Ni₂Si₃Zr₂ (Cmcm) | r2SCAN (remark: the crystal is unstable) | energy given off on taking up solid Cu 0.66 eV per Cu atom
Y5Zr3N8 (R-3m) | r2SCAN | energy given off on taking up solid Cu 0.00 eV per Cu atom | mass that the first step takes up as Cu 0.0 %
Hf₃InN₂ (P6₃/mmc) | r2SCAN (remark: the crystal is unstable) | energy given off on taking up solid Cu 0.15 eV per Cu atom
ThTaN3 (Pnma) | r2SCAN | energy given off on taking up solid Cu 0.00 eV per Cu atom | mass that the first step takes up as Cu 0.0 %
LaN₂Ti (Pmmn) | r2SCAN | energy given off on taking up solid Cu 0.00 eV per Cu atom | mass that the first step takes up as Cu 0.0 %
N₂ScTi₂ (Immm) | r2SCAN (remark: the crystal is unstable) | energy given off on taking up solid Cu 0.18 eV per Cu atom